Q: What does transition-state theory with Eckart tunneling on r²SCAN-D4//ωB97X-D3(BJ) give for the gas-phase silylation Ni(CH2CHCH2)Cp + SiHCl3 → Ni(SiCl3)Cp + CH3CHCH2 (remark: not checked against measurements; part of the path wasn't followed, so the barrier may be higher; needs a change of spin, so may be far slower)?
A: The log10 k$_{HPL}$ (singlet pathway, T = 100 °C, k in cm³/molecule/s) is -20.0, the log10 k$_{HPL}$ (singlet pathway, T = 200 °C, k in cm³/molecule/s) is -18.9, the log10 k$_{HPL}$ (singlet pathway, T = 300 °C, k in cm³/molecule/s) is -18.1 and the log10 k$_{HPL}$ (singlet pathway, T = 400 °C, k in cm³/molecule/s) is -17.6.